First-principles data

stannite Ag2CdGeSe4 [I-42m] by HSE06 -> smallest HSE06 direct gap between the first and second conduction bands near the band edge (up to 5 eV) 2.13 eV
Ag1 Ga1 Mg2 Te4 [I4̄2m] by HSE06 -> smallest HSE06 direct gap between the first and second conduction bands near the band edge (up to 5 eV) 0.82 eV
Ag2 Be1 Se4 Sn1 [I4̄2m] by HSE06 -> smallest HSE06 direct gap between the first and second conduction bands near the band edge (up to 5 eV) 1.73 eV
Ga1 P1 S1 Zn1 [R3m] by HSE06 -> smallest HSE06 direct gap between the first and second conduction bands near the band edge (up to 5 eV) 0.23 eV
Ag1 In1 Te3 Zn1 [Cm] by HSE06 -> smallest HSE06 direct gap between the first and second conduction bands near the band edge (up to 5 eV) 1.54 eV
Zn3Ga2Se6 [R3] by HSE06 -> smallest HSE06 direct gap between the first and second conduction bands near the band edge (up to 5 eV) 0.91 eV
Ag1 In1 S4 Zn2 [I4̄] by HSE06 -> smallest HSE06 direct gap between the first and second conduction bands near the band edge (up to 5 eV) 1.79 eV
chalcopyrite AgAlS₂ by HSE06 -> smallest HSE06 direct gap between the first and second conduction bands near the band edge (up to 5 eV) 0.58 eV
Ag2 Be1 Si1 Te4 [I4̄] by HSE06 -> smallest HSE06 direct gap between the first and second conduction bands near the band edge (up to 5 eV) 0.41 eV
Ag4 Ge2 Hg1 S7 [Cc] by HSE06 -> smallest HSE06 direct gap between the first and second conduction bands near the band edge (up to 5 eV) 1.09 eV
Tl2SnAs2Se6 [P-3] by HSE06 -> smallest HSE06 direct gap between the first and second conduction bands near the band edge (up to 5 eV) 1.15 eV, HSE06 max(⟨m_e*⟩, ⟨m_h*⟩) 0.747 m₀
tetragonal TlInTe2 [I4/mcm] by HSE06 -> smallest HSE06 direct gap between the first and second conduction bands near the band edge (up to 5 eV) 0.85 eV